DFT results

1. TaAl in I4₁/amd, Ge-for-Al substitution, on 1 of 18 sublattice sites: HSEsol DOS within ~0.4 eV of EF 0.440 states/eV per atom
2. TiV₄Mo₃ in P4/mmm: PBEsol DOS within ~0.4 eV of EF 1.243 states/eV per atom
3. Ge₄Si₁₁C in Pm: HSE06 DOS within ~0.4 eV of EF 0.032 states/eV per atom
4. ordered Hf₂.₅Ti₁.₅Ru in P1: WC DOS within ~0.4 eV of EF 1.121 states/eV per atom
5. Ca₅Ag₃ in Fmmm, neutral Ca-on-Ag antisite (9-fold site), 32-atom supercell: PBEsol DOS within ~0.4 eV of EF 0.764 states/eV per atom
6. Ag₃Cu₃Sn₂ in P4mm: PBEsol DOS within ~0.4 eV of EF 0.283 states/eV per atom
7. TaFeGe in P-62m, Al substituting for Ge (next to 6 Fe and 3 Ta), 11.1% Al: HSEsol (remark: doubtful: the cells may be in different spin or electronic states, so their differences needn't come from the stated change) DOS within ~0.4 eV of EF 0.517 states/eV per atom, total magnetization of the cell 19.48 Bohr magnetons
8. Zr₂TiMo₃N₆ in P312: r2SCAN-L DOS within ~0.4 eV of EF 0.356 states/eV per atom
9. Cr₂Pd₃Pt₅ in Pm: r2SCAN (remark: not the ground state) DOS within ~0.4 eV of EF 1.137 states/eV per atom, near-EF spin polarization 39.18 %, Hill shear modulus 63.48 GPa, Young's modulus E in the Hill approximation 172.8 GPa, maximum local spin moment 3.327 Bohr magnetons, mixing energy relative to CrPd₄ and CrPt₄ in the I4/m structure -17.96 meV/atom
10. TiRu6Si5 in Cmmm: PBEsol DOS within ~0.4 eV of EF 0.206 states/eV per atom, Hill shear modulus 115.8 GPa, Young's modulus E in the Hill approximation 304.2 GPa, Poisson's ratio (Hill) 0.314, isotropic aggregate VP 6.978 km/s, transverse sound velocity vt of the polycrystalline aggregate 3.637 km/s
11. V₂CrCo in P4/mmm: BEEF-vdW DOS within ~0.4 eV of EF 0.985 states/eV per atom, near-EF spin polarization 26.81 %, maximum local spin moment 0.943 Bohr magnetons
12. Pt2NiCu5 in Pmmm, neutral Cu-on-Pt antisite, 32-atom cell: mBEEF DOS within ~0.4 eV of EF 0.742 states/eV per atom
13. Zr2WTi2C5 in R3m, Al substituting for Zr (site 1 of 2), 1 in 8: r2SCAN DOS within ~0.4 eV of EF 0.214 states/eV per atom
14. Ta3Nb5C6Si2 in P3m1, W substituting for Ta (site 3 of 3), 11.1% W: r2SCAN-L (remark: doubtful) DOS within ~0.4 eV of EF 0.405 states/eV per atom
15. HfIrRh2 in P4/mmm, neutral Hf vacancy, 32-atom cell: SG4 DOS within ~0.4 eV of EF 0.966 states/eV per atom
16. CaZnSi in P6₃/mmc, neutral missing Zn atom, 54-atom supercell: PBEsol DOS within ~0.4 eV of EF 0.235 states/eV per atom
17. Re₃P₄ in P-1: PBEsol DOS within ~0.4 eV of EF 0.403 states/eV per atom
18. MgPd₇As₂Te₂ in I4/mmm: r2SCAN+SOC DOS within ~0.4 eV of EF 0.395 states/eV per atom
19. Au5Ag4In3 in Cm, neutral In vacancy (next to 3 Ag, 3 Au and 6 In), 36-atom cell: r2SCAN+SOC (remark: doubtful: a label or description may not fit the structure that was computed) DOS within ~0.4 eV of EF 0.274 states/eV per atom
20. Cu₂Cr₃TaS₈ in P2/m: r2SCAN+rVV10 (remark: not the ground state) DOS within ~0.4 eV of EF 0.112 states/eV per atom, near-EF spin polarization 16.20 %, maximum local spin moment 2.832 Bohr magnetons
21. HfZrTi₂Fe₄Ir₄Ga₄ in I-42m: AM05 DOS within ~0.4 eV of EF 0.367 states/eV per atom
22. Hf5Bi4 in I4/m, neutral Hf vacancy (13-fold site), 27-atom cell: rMS-RPBEl DOS within ~0.4 eV of EF 0.868 states/eV per atom
23. HfZr₂ in P-62m, Ta-for-Zr substitution (next to 6 Hf and 6 Zr), dopant: Ta, 6.25%: r2SCAN DOS within ~0.4 eV of EF 1.043 states/eV per atom
24. Hf5Zn3 in P4/mmm: PBEsol DOS within ~0.4 eV of EF 0.643 states/eV per atom
25. FrAlGe in P4/nmm, Si-for-Ge substitution, on 1 of 8 sublattice sites: HSE06 (remark: doubtful) DOS within ~0.4 eV of EF 0.099 states/eV per atom
26. K₂TaSnO₆ in Fm-3m: HSE06 DOS within ~0.4 eV of EF 0.413 states/eV per atom
27. Hf2VC3 in P-3m1, N substituting for C (next to 3 Hf and 3 V), 1 in 12: HSEsol DOS within ~0.4 eV of EF 0.248 states/eV per atom
28. Ta₂Pt₉Ni in P4/mmm, neutral missing Ta atom, 24-atom supercell: r2SCAN DOS within ~0.4 eV of EF 0.757 states/eV per atom, near-EF spin polarization -20.70 %, total magnetization of the cell 4.245 Bohr magnetons, maximum local spin moment 1.283 Bohr magnetons
29. TiNb₂Pt in P4₂/mmc, neutral Nb-on-Ti antisite, 32-atom supercell: PBEsol DOS within ~0.4 eV of EF 0.901 states/eV per atom
30. Sr₂Ag₃In₆ in P31m, neutral missing Sr atom, 33-atom supercell: r2SCAN DOS within ~0.4 eV of EF 0.403 states/eV per atom
31. CoAu₃Cu₂Sn₆ in C2/m: HSE06 DOS within ~0.4 eV of EF 0.305 states/eV per atom
32. Hf3TiAs4 in P3m1, Zr substituting for Ti, 1 in 4: r2SCAN DOS within ~0.4 eV of EF 0.356 states/eV per atom